Calculated properties

Calculations on Cr₂Rh₃Ir₄ (No. 12) with DFT (r2SCAN) yield an EFG V_zz (Cr) of -1.07 ×10²¹ V/m², a Cr quadrupolar asymmetry parameter η_Q of 0.47, a magnitude of C_Q(Cr) of 3.86 MHz and a highest nuclear quadrupole resonance frequency of chromium of 2.00 MHz.
Calculations on FeRh₄Pt₅ (No. 47) with DFT (r2SCAN) yield an EFG V_zz (Fe) of 1.77 ×10²¹ V/m² and a Fe quadrupolar asymmetry parameter η_Q of 0.47.
With DFT (r2SCAN), we obtain for NaAm(CO₃)₂ (No. 26) an EFG V_zz (Na) of 1.12 ×10²¹ V/m², a Na quadrupolar asymmetry parameter η_Q of 0.90, a magnitude of C_Q(Na) of 2.83 MHz and a highest nuclear quadrupole resonance frequency of sodium of 1.59 MHz.
Calculations on Na3La2(BO3)3 (Amm2) with DFT (r2SCAN) yield an EFG V_zz (La) of 11.1 ×10²¹ V/m², a La quadrupolar asymmetry parameter η_Q of 0.58, a magnitude of C_Q(La) of 55.1 MHz and a highest nuclear quadrupole resonance frequency of lanthanum of 11.4 MHz.
With DFT (r2SCAN), we obtain for pyrochlore Lu2Ti2O7 (Fd-3m) an EFG V_zz (Lu) of -29.0 ×10²¹ V/m², a Lu quadrupolar asymmetry parameter η_Q of 0.00, a magnitude of C_Q(Lu) of 2449 MHz, a highest nuclear quadrupole resonance frequency of lutetium of 525 MHz, an EFG V_zz (Ti) of 5.11 ×10²¹ V/m² and a Ti quadrupolar asymmetry parameter η_Q of 0.00.
With r²SCAN+U, we obtain for NaSr₃CoO₆ (No. 167) an EFG V_zz (O) of 12.3 ×10²¹ V/m², an O quadrupolar asymmetry parameter η_Q of 0.22, a magnitude of C_Q(O) of 7.63 MHz and a highest nuclear quadrupole resonance frequency of oxygen of 2.27 MHz.
With DFT (r2SCAN), we obtain for RbZnP3O9 (R32) an EFG V_zz (Rb) of -8.02 ×10²¹ V/m², a Rb quadrupolar asymmetry parameter η_Q of 0.00, a magnitude of C_Q(Rb) of 25.9 MHz, a highest nuclear quadrupole resonance frequency of rubidium of 12.9 MHz, an EFG V_zz (Zn) of 0.64 ×10²¹ V/m² and a Zn quadrupolar asymmetry parameter η_Q of 0.00.
With DFT (r2SCAN), we obtain for BaNi₁₀P₆ (No. 64) an EFG V_zz (Ba) of 5.02 ×10²¹ V/m², a Ba quadrupolar asymmetry parameter η_Q of 0.81, a magnitude of C_Q(Ba) of 28.6 MHz and a highest nuclear quadrupole resonance frequency of barium of 15.8 MHz.
With r²SCAN+rVV10, we obtain for K3Ce2TiS6 (C2/m) an EFG V_zz (Ti) of 6.06 ×10²¹ V/m², a Ti quadrupolar asymmetry parameter η_Q of 0.39, a magnitude of C_Q(Ti) of 36.2 MHz and a highest nuclear quadrupole resonance frequency of titanium of 7.64 MHz.
With DFT (r2SCAN), we obtain for CdZnGe2As4 (I-4) an EFG V_zz (As) of -17.8 ×10²¹ V/m², an As quadrupolar asymmetry parameter η_Q of 0.74, a magnitude of C_Q(As) of 134 MHz and a highest nuclear quadrupole resonance frequency of arsenic of 72.7 MHz.
With DFT (r2SCAN), we obtain for LaAuGa (No. 44) an EFG V_zz (Ga) of 3.99 ×10²¹ V/m², a Ga quadrupolar asymmetry parameter η_Q of 0.07, a magnitude of C_Q(Ga) of 16.5 MHz and a highest nuclear quadrupole resonance frequency of gallium of 8.26 MHz.
With DFT (r2SCAN), we obtain for Sr₂AlSn₃ (No. 8) an EFG V_zz (Al) of 1.14 ×10²¹ V/m², an Al quadrupolar asymmetry parameter η_Q of 0.70, a magnitude of C_Q(Al) of 4.05 MHz and a highest nuclear quadrupole resonance frequency of aluminum of 1.13 MHz.